| formula | space group | case | method | remark | formation enthalpy [eV] |
|---|---|---|---|---|---|
| AgAuSn | F-43m, cubic | neutral Sn vacancy defect, 24-atom cell, from the pure elements | DFT-r2SCAN | doubtful | 1.87 |
| Hf6NiTe2 | P31m | neutral Te interstitial, 27-atom cell, from the pure elements | r2SCAN+rVV10 | doubtful: it includes the strain energy of another functional's geometry | 2.90 |
| LaRh₆Si₃Sb | P-6m2, hexagonal | neutral Rh vacancy defect (4-fold site), 33-atom cell, from the pure elements | DFT-PBEsol | - | 1.22 |
| RbBrCl2 | R-3m | neutral Rb vacancy, 48-atom cell, from the pure elements | DFT-r2SCAN | - | 5.36 |